First-principles data

Formula & Case & Method & Remark & Result \\
\hline
freestanding rutile-type TiO$_2$ (P42/mnm) nanosheet with (001) faces and a thickness of 10 cation layers & 2×2 surface cell, 2 × (3 oxygen atoms replaced by 2 nitrogen atoms) on each face per 84 Å² cell & r2SCAN+rVV10 & not checked against measurements & change from the bulk in the spacing between cation layers 7 and 8 (counted from the face with the higher vacuum level) -0.6 %; change from the bulk in the spacing between cation layers 8 and 9 (counted from the face with the higher vacuum level) 13.2 %; change from the bulk in the spacing between cation layers 9 and 10 (counted from the face with the higher vacuum level) -37.3 % \\
a free-standing (112) film of 8 cation layers cut from tetragonal (P42/nmc) Hf0.5Zr0.5O2 & indexed on a 3.6 × 3.6 × 5.2 Å cell, Hf and Zr in alternate planes, with 1 HCl taken up on each face per 37 Å² cell & r2SCAN+rVV10 & not checked against measurements; it may have no barrier to the lower form; sensitive to the arrangement of H; only metastable & change from the bulk in the spacing between cation layers 7 and 8 (counted from the face with the higher vacuum level) -7.0 % \\